rVV10 gives a sheet of GaAlSe3 (Cmc21) (2 layers) an electron affinity of 4.50 eV.